We ran HSE03 on Fe6PdNi5 (space group Cmmm) and found that its largest spin moment on one atom is 3.241 μB.
When a neutral C interstitial in Hf2IrAl8 (space group P4/mmm) (33-atom cell) is calculated with DFT (PBEsol), the density of states within about 0.4 eV of the Fermi level is 0.373 states/eV per atom.
We ran PET-MAD-S 1.6 (machine-learned potential) on monoclinic GaPd2Pt3 (space group C2/m, no. 12) and found that its lowest optical phonon at the zone centre (negative if imaginary) is 50.87 cm⁻¹.
When monoclinic AsSBr (space group P21/m, no. 11) is calculated with rVV10, the electron effective mass is 0.26 m_e.
When a neutral missing nitrogen atom (v_N) (site 3 of 7) in monoclinic Ga7InN7As (space group Pm, no. 6) (supercell of 32 atoms) is calculated with hybrid DFT (HSE06), the density of states within about 0.4 eV of the Fermi level is 0.096 states/eV per atom.
We ran PET-MAD-S 1.6 (machine-learned potential) on Si substituting for Ge in LaIr2GeP (space group Cmme) (1 in 6) and found that its substitution energy is -0.5 eV.
When an oxygen substitutional on boron (O_B) in orthorhombic Mn5B2Ge (space group Fmmm, no. 69) (sublattice concentration 1/8) is calculated with DFT (r2SCAN), the density of states within about 0.4 eV of the Fermi level is 0.519 states/eV per atom, the spin polarisation near the Fermi level is 17.43 %, the net spin moment of the cell is 44.28 μB and the largest spin moment on one atom is 3.170 μB.
When a zirconium substitutional on hafnium (Zr_Hf) (next to 1 C and 4 N) in monoclinic Hf8C3N4 (space group C2/m, no. 12) (sublattice concentration 1/16) is calculated with hybrid DFT (HSE06), the density of states within about 0.4 eV of the Fermi level is 0.186 states/eV per atom.